DFT results

cubic Ca(100) deposited on cubic BaO(100) was studied in r²SCAN+rVV10 (remark: this method failed a lab check: work of separation), where its W_sep equals 1.05 J m-2.
Within r²SCAN+rVV10, hexagonal MgB2(0001) deposited on hexagonal CdS(10-10) (remark: this method failed a lab check: work of separation) is found to have a W_sep of 1.30 J m-2.
Within r²SCAN+rVV10, Pm-3m LaAlO3(100) on P63mc MgTe(11-20) is found to have a W_sep of 0.975 J m-2, a closest atomic contact across the interface of 1.88 Å and an interfacial dipole energy of -1.01 eV.
rhombohedral ScAlCO(01-12) deposited on hexagonal WSe2(0001) was studied in r²SCAN+rVV10, where its W_sep equals 0.391 J m-2, its closest atomic contact across the interface equals 2.70 Å and its interfacial dipole energy equals -0.349 eV.